Calculated properties

ordered PbZr0.5Ti0.5O3 (Cm)
functional: r2SCAN
relative change in cell parameter a (%) for a relative volume change of 1%: 0.56
percentage b-axis strain at 1% volumetric strain: 0.31
percentage change in lattice constant c for a volume change of 1%: 0.12

Sr3P4 (Fdd2)
functional: r2SCAN+rVV10
relative change in cell parameter a (%) for a relative volume change of 1%: 0.35
percentage b-axis strain at 1% volumetric strain: 0.34
percentage change in lattice constant c for a volume change of 1%: 0.31

Nb4VS8 (P6_3/mmc)
functional: r2SCAN
relative change in cell parameter a (%) for a relative volume change of 1%: 0.26
percentage change in lattice constant c for a volume change of 1%: 0.49

C14 Laves phase ThTc2
functional: r2SCAN
relative change in cell parameter a (%) for a relative volume change of 1%: 0.26
percentage change in lattice constant c for a volume change of 1%: 0.48